crystal & space group & method & remark & energy of mixing from Ge3N4 and Si3N4 in the Fd-3m structure [meV/atom] \\
\hline
Si2GeN4 & Imma & PBE+D2 & doubtful: it includes the strain energy of another functional's geometry & 66.36 \\
ordered Si2.5Ge0.5N4 & R-3m & PBEsol & - & 33.72 \\